Computed values

* wurtzite AlN, Al interstitial, charge -1, atom: Al with 1 N at 1.80 Å and 5 Al at 2.18 to 2.59 Å, part of the defect: r²SCAN ΔSCF (remark: such values missed their lab check, which had only other elements) Al 2p binding energy shift with respect to the pristine bulk -3.06 eV, initial-state Al 2p binding-energy shift with respect to the pristine crystal -2.27 eV, screening contribution to the Al 2p binding-energy shift with respect to the pristine crystal -0.79 eV
* reaction RhCp(CO)2* → Rh(CO)2* + (Cp)* on Rh(211): optB88-vdW//rev-vdW-DF2 (remark: the same calculation in rev-vdW-DF2 missed its lab check; a bond is so stretched that an adsorbate may be little more than its pieces; it probably has a faster way to split; no saddle was found on the path) forward barrier on the proposed reaction coordinate, measured from the adsorbed reactant 0.23 eV
* wurtzite AlN with 33.3% Lu on the cation sublattice, (0001) film at 0% biaxial strain, one quasi-random Al32Lu16N48 cell, single domain: r²SCAN+rVV10 (remark: not checked against measurements) e33 2.16 C m⁻², e31 -0.74 C m⁻², e15 -0.31 C m⁻², e31,f -1.95 C m⁻²
* gas-phase reaction RuF6 + SiH4 → RuHF5 + SiH3F: ωB97M-V//PBE0-D3(BJ) (remark: not checked against measurements; a species has a lower, rearranged form) enthalpy of reaction at 298 K -166.8 kJ/mol, reaction free energy at 298 K and 1 bar -179 kJ/mol, reaction free energy at 500 K and 1 bar -187 kJ/mol, reaction free energy at 700 K and 1 bar -193 kJ/mol
* SiH(CH3)3* dissociation to Si(CH3)3* + H* on Si/Ru(0001) with 11.8 Si atoms/nm², 1.02 nm² cell: RPBE//rev-vdW-DF2 (remark: the surface itself rearranges; the layer rearranges into a lower form than its reference; counts from the reactant's rearranged layer; the reactant is unbound in this method, so this means little) intrinsic activation energy of the surface step, from the adsorbed reactant 0.36 eV
* the gas-phase reaction Ru(C2H5)Cp(CO)2 + Si(OH)(NH2)3 → Ru(OSi(NH2)3)Cp(CO)2 + C2H6, second reactant: a molecular model of a silanol on nitride; surface modeled: silicon nitride: PBE0-D3(BJ)//ωB97X-D3(BJ) (remark: not checked against measurements) singlet TS enthalpy relative to isolated reactants (T = 298 K) 189.6 kJ/mol
* gas-phase dissociation InCl3(thf) → InCl3 + THF, thf: tetrahydrofuran: ωB97M-V//ωB97X-D3(BJ) (remark: not checked against measurements) 0 K bond dissociation energy 1.19 eV
* Fd-3m diamond doped to a level of 2.8×10²¹/cm³ by replacing 1.56% of its C with N, periodic array of neutral dopants, at the undoped r2SCAN lattice, site symmetry 3m, no spin-orbit coupling: HSE06 on r²SCAN geometries (remark: not checked against measurements) calculated host bandgap before doping 5.295 eV
* bare NiSi (010) substrate (Pnma axes, b < a, c), surface Ni atom (bonded to 5 Si, and to Cr of the adsorbate; 0.1 Å above the adsorbate-free surface's top heavy atom) beside reacted Cr(CO)6 (split into C5CrO5 (on Ni and Si) and CO (on Ni)), coverage 0.89 per nm²: RPBE ΔSCF on r²SCAN+rVV10 geometries (remark: its lab check passed, but had no case like this; the thin slab distorts; the surface is metastable, as it has a lower form; other products may be lower) Ni 2p3/2 binding energy shift relative to the substrate peak -0.73 eV
* SiGe (space group F-43m), primary knock-on germanium atom, bonded to 4 Si, 144-atom cell at 0 K, kicked about 3° off [-1-1-1], 3° from pointing at a bonded neighbour, on a line that passes 0.1 Å from the Si atom 2.4 Å ahead, one trajectory after a recoil of 11.9 eV: r²SCAN molecular dynamics PKA displacement at t = 7.07 fs 0.39 angstrom, PKA displacement at t = 9.2 fs 0.50 angstrom, PKA displacement at t = 13.92 fs 0.71 angstrom, PKA displacement at t = 19.23 fs 0.89 angstrom, PKA displacement at t = 26.51 fs 1.04 angstrom, PKA displacement at t = 40.28 fs 1.21 angstrom
* SiI* → I* + Si* on the Si-terminated (110) surface of Mo3Si: r²SCAN+rVV10//rev-vdW-DF2 (remark: the same calculation in rev-vdW-DF2 missed its lab check; the saddle has no imaginary mode on a rigid slab; the saddle is mainly another motion than the bond's breaking) intrinsic activation energy of the surface step, from the adsorbed reactant 0.16 eV
* Os (space group P6_3/mmc), isolated [2-1-10] nanowire with a diameter of 0.81 nm, made, 10 atoms per repeat, 300 K, current along the wire: RPBE on rescaled r²SCAN geometries (remark: not checked against measurements; functionals differ widely on its moments; its moments gain little, and may vanish with more k-points) ballistic Landauer conductance at μ − E_F = -0.2 eV 8.44 G₀, ballistic Landauer conductance at μ − E_F = -0.1 eV 8.90 G₀, ballistic Landauer conductance at μ − E_F = +0.1 eV 11.0 G₀, ballistic Landauer conductance at μ − E_F = +0.2 eV 11.4 G₀
* Au⁺ production from gas-phase AuBr⁺ by loss of atomic bromine: ωB97M-V//ωB97X-D3(BJ) (remark: not checked against measurements; includes a large, rough spin-orbit shift) 0 K dissociation energy 1.79 eV
* WS2 (2H polytype, P63/mmc) containing 5.7×10²⁰ P atoms per cm³ on 1.56% of its S lattice sites, bulk layered crystal, periodic array of neutral dopants, at the undoped r2SCAN+rVV10 lattice, no spin-orbit coupling: r²SCAN on r²SCAN+rVV10 geometries (remark: not checked against measurements) E_V − E_F 0.319 eV, conduction band edge energy measured from the Fermi level 1.418 eV
* pair of neutral Ge and Os atoms in vacuum, lowest electronic state found, relative to the separate atoms: scalar-relativistic Hartree-Fock (remark: not checked against measurements) E_int at R = 0.35 Å 8386.7 eV, E_int at R = 0.4 Å 5708.9 eV, E_int at R = 0.45 Å 4021.2 eV, E_int at R = 0.5 Å 2890.9 eV, E_int at R = 0.6 Å 1512.7 eV, E_int at R = 0.7 Å 830.9 eV
* bare (110) face of NiAl, surface Ni atom (bonded to 6 Al and 3 Ni, and to N of the adsorbate; 0.1 Å below the adsorbate-free surface's top heavy atom; one of 2 alike) beside adsorbed atomic N, coverage 1.08 per nm²: r²SCAN+rVV10 (remark: a bond of the surface opens) smallest bond length d(Ni–Al) 2.31 angstrom, maximum bond distance r_max(Ni–Al) 2.65 angstrom, Ni-Ni bond length (min) 2.53 angstrom, largest bonded Ni–Ni distance 2.86 angstrom, bond length between surface Ni and adsorbate N 1.86 angstrom
* SiOₓ (amorphous, x = 1.75, cell formula Si40O70), reaction Si-O + NH3 → Si-NH2 + H-O of one molecule with one Si-O bond, at one 1.61 Å bond picked as typical, with the attacked Si bonded to 4 O, and the leaving O to 2 Si at an angle of 142° to the bond: r²SCAN on r²SCAN+rVV10 geometries (remark: barely checked against measurements; the glass is a bond-switching model; other bonds change too; probably about 0.2 eV too low, to judge by coupled cluster on molecules; includes the molecule's move from another atom, where it may react more easily) barrier to reaction from the molecule's energetically most favourable state beside the bond 2.17 eV
* bare α-Al2O3(0001), C atom (in C9H24HfN3; bonded to 2 H, N and C; C-N 1.46 Å, C-C 1.52 Å) of the adsorbed product of the step Hf(NEtMe)4 → Hf(NEtMe)3* + NEtMe*, coverage 0.73 per nm²: r²SCAN on r²SCAN+rVV10 geometries (remark: the product may have lower forms) Bader atomic charge q(C) in the electronic ground state 0.42 e, q_Bader(C) with the core hole (hole charge included) -0.74 e, core-hole-induced increase in the adsorbate's Bader electron count (overestimates CT) 0.13
* pair of neutral He and S atoms in vacuum, lowest electronic state found, relative to the separate atoms: scalar-relativistic ωB97M-V (remark: not checked against measurements) E_int at R = 0.6 Å 63.55 eV, E_int at R = 0.7 Å 35.50 eV, E_int at R = 0.8 Å 20.03 eV, E_int at R = 0.9 Å 11.50 eV, E_int at R = 1 Å 6.806 eV, E_int at R = 1.1 Å 4.248 eV
* bare (100)-oriented copper surface, ordered monolayer of the amine C4H11N (R-NH2 → RNH2*, R = butyl), 4.51 molecules per nm², 2 per cell: BEEF-vdW on rev-vdW-DF2 geometries (remark: not checked against measurements) work function of the bare surface 4.73 eV
* polar orthorhombic (Pca21) ZrO2 with Mg on 3.12% of the cation sites and compensating vacancies on 1.56% of the O sites, (001) film at -3% biaxial strain, one quasi-random Zr31MgO63 cell, lowest unconstrained path found for polarization reversal in 32 formula units: r²SCAN+rVV10 (remark: not checked against measurements; the path passes a structure below both polar states) switching barrier E_b 22.9 meV per formula unit
* single interstitial Mg atom in a-Al2O3, Fermi level at mid-gap: PBEsol on r²SCAN geometries (remark: not checked against measurements; a learned potential made the glass) equilibrium charge state 2 e
* Mn substituting for W at the coincidence interface of tetragonal WSi2(110) with Ti-terminated TiN(111), one solute atom per 0.71 nm², matched at 4:9 surface cells, rotated by 0.2°, TiN strained by 1.2% and 0.4%: RPBE (remark: the same calculation in r2SCAN missed its lab check; an idealized interface, with no sites tried inside the TiN; the conductor would break within itself first) Rice-Wang ΔW_sep per solute, solute retained on the cleaved TiN surface (< 0 embrittling) 1.77 eV
* Pt (space group Fm-3m), isolated [110] nanowire with a diameter of 0.64 nm, made, 6 atoms per repeat: DFT-PBEsol mean relative bond-length change Δd/d_0 on relaxing the ideal bulk-truncated structure -1.9 %, maximum transverse internuclear separation d_max in the wire 5.4 angstrom
* methylated amorphous SiO2 (a model of SiOCH), with 2.8 Si-CH3 and 1.4 OH per nm², bis(ethylcyclopentadienyl)ruthenium adsorbed on a full inhibitor layer of (diethylamino)trimethylsilane (bound by SiMe3(NEt2) + H* → SiC3H9* + C4H11N; 0.7 per nm²), 1.45 nm² cell: transition-state theory on HSE06-D3(BJ)//r²SCAN+rVV10 (remark: not checked against measurements; one patch of a glass that a learned potential made; the slab may have a lower form; with estimated vibrations) Arrhenius E_des for intact molecular desorption at 250 °C 0.79 eV, log10 of the first-order rate constant for molecular desorption in s⁻¹ at 150 °C 8.8, log10 of the first-order rate constant for molecular desorption in s⁻¹ at 250 °C 10.6, log10 of the first-order rate constant for molecular desorption in s⁻¹ at 350 °C 11.8
* gas-phase ligand exchange Ni(CH2CHCH2)Cp + AlCl3 → NiCpCl + Al(CH2CHCH2)Cl2: ωB97X-D3(BJ) ΔS_r(T = 298 K, P = 1 bar) 37.0 J/(mol K), zero-point vibrational energy contribution to the heat of reaction -3.8 kJ/mol
* splitting of surface-bound SiH2Cl2 into surface-bound SiH2Cl and one chlorine adatom on the silicon/titanium-terminated (131) face of C54 TiSi2 (a-axis shortest, c-axis longest): optB88-vdW//rev-vdW-DF2 (remark: the same calculation in rev-vdW-DF2 missed its lab check; it probably has a faster way to split) intrinsic activation energy of the surface step, from the adsorbed reactant 0.31 eV, energy of the activated complex relative to the reactant in the gas phase -1.27 eV
* amorphous InGaZnO4 cooled from the melt at 3 K/ps, Zn atom (bonded to 4 O; 2.74 Å from the defect) at an O vacancy (charge +2; the missing O was bonded to 1 In, 1 Ga and 1 Zn; nearest metals Ga at 2.2 Å, In at 2.3 Å, Zn at 2.3 Å, Zn at 2.7 Å and Zn at 3.2 Å): HSE06 on r²SCAN geometries (remark: such values missed their lab check; a learned potential made the glass) ⁶⁷Zn quadrupole coupling constant (C_Q) 25.7 MHz
* In2O3:Ga (Ia-3, [Ga] = 9.5×10²⁰ cm⁻³, 3.12% of In sites), periodic array of neutral dopants, site beside 6 O, at the undoped r2SCAN lattice, site symmetry -3: DFT-r2SCAN (remark: not checked against measurements; another form is close in energy, and other methods may prefer it) mean NN distance d_NN of Ga 2.049 angstrom, displacement of the Ga atom from its ideal lattice site 0.00 angstrom, mean undoped-host bond length at the substitution site 2.183 angstrom, mean Δa/a_0 (free cell) -0.268 %, dopant lattice expansion coefficient β = (Δa/a)/N -2.81 Å^3, calculated change in E_g due only to the lattice strain from the dopants 0.046 eV
* wurtzite GaN with Sc on 29.2% of the cation sites, stress-free, one quasi-random Ga34Sc14N48 cell: DFT-HSE06 (remark: not checked against measurements) ε_11^S (static, ⊥ c) 10.18, c-axis static dielectric constant, strain-clamped 12.30
* adsorbate-free CoSi2(111) cut to expose an intact Si-Co-Si sandwich layer, O atom (bonded to N, and to Si of the surface) of intact adsorbed NO, coverage 0.91 per nm²: RPBE ΔSCF on r²SCAN+rVV10 geometries (remark: its lab check passed, but had no case like this) O 1s binding energy (referenced to the Fermi level, calibrated to one measured line) 531.17 eV
* 4H-SiC, substitutional Fe impurity at the C site, 4H polytype, quasi-cubic (k) C site, charge +2, 2 unpaired electrons, Fe relaxed off the site, no free-carrier scattering, 1e20 defects/cm³: r²SCAN + T-matrix and Boltzmann transport (remark: this method missed its lab check on dopants that give free carriers; the defect's scattering is probably a little low; leaves out scattering by the defect's spin or reorientation) mode-averaged phonon-defect scattering rate at ν = 2 THz 0.56 ns⁻¹, mode-averaged phonon-defect scattering rate at ν = 3 THz 5.8 ns⁻¹, mode-averaged phonon-defect scattering rate at ν = 4 THz 200 ns⁻¹, mode-averaged phonon-defect scattering rate at ν = 6 THz 110 ns⁻¹, mode-averaged phonon-defect scattering rate at ν = 8 THz 170 ns⁻¹, mode-averaged phonon-defect scattering rate at ν = 12 THz 150 ns⁻¹